First-principles data

When the recoil ejection of H from the surface of HBr-modified Si(100) (1.7 HBr nm⁻² added to the bare p(2×2) buckled-dimer surface) (individual trajectory of hydrogen recoiling perpendicularly outward from 0.64 Å below the slab's highest atom, initial kinetic energy 3.7 eV, 1 H–Si bond to the surface, 0 K, 1.18 nm² cell) is calculated with r2SCAN molecular dynamics, the elevation of H relative to its starting height at an elapsed time of 2.14 fs is 0.53 Å, the elevation of H relative to its starting height at an elapsed time of 4.96 fs is 1.05 Å, the elevation of H relative to its starting height at an elapsed time of 9.24 fs is 1.56 Å and the elevation of H relative to its starting height at an elapsed time of 15.34 fs is 2.05 Å. When the aqueous cleavage of the Sn-O bond of Sn(OH)3-OZn(OH)(H2O)2 (a cluster model of an oxide of In, Ga, Zn or Sn, such as IGZO or ITO) by acid hydrolysis with H3O⁺ (hydrolytic pathway, 1 M etchant, 3 added explicit waters) is calculated with ωB97M-V/SMD//B3LYP-D4 (remark: this method missed its lab check; the metal has fewer neighbors than in many solids, so may react far more easily than its film; the metal may hold too few waters; ωB97M-V's barriers on metals are below measured ones; forms with a further bridge, which can be much lower, were left out), the ΔG‡ component at 25 °C from the electronic energy in vacuum is 71.7 kJ/mol, the contribution of implicit solvation to the free energy of activation at 25 °C is -15.6 kJ/mol, the zero-point energy contribution to the Gibbs free energy of activation at 25 °C is -7.3 kJ/mol, the thermal enthalpy term ΔH‡_therm of the Gibbs energy of activation at 25 °C is -4.3 kJ/mol and the −TΔ‡S (25 °C) is 8.9 kJ/mol. When an O atom (bonded to 2 Ga and 1 Zn; 3.34 Å from the defect) at an O vacancy (charge 0; the missing O was bonded to 1 In, 1 Ga and 1 Zn; nearest metals Ga at 1.6 Å, Zn at 1.8 Å, In at 2.5 Å, Zn at 3.2 Å and Ga at 3.3 Å) in a-InGaZnO (In:Ga:Zn = 1:2:1) is calculated with HSE06 on r2SCAN geometries (remark: such values missed their lab check; a learned potential made the glass), the nuclear quadrupole coupling constant C_Q of ¹⁷O is 4.86 MHz. We ran r2SCAN ΔSCF on the nearest metal to an H on metal at an O vacancy holding one H (charge +1) in amorphous indium-zinc oxide (1:1 In:Zn) (remark: not checked against measurements; a learned potential made the glass; some sites aren't minima in HSE06; some sites include a lasting rearrangement of the glass) and found that its 1σ of the Zn 2p CLS (N = 14 sites with Zn as that atom) is 0.22 eV.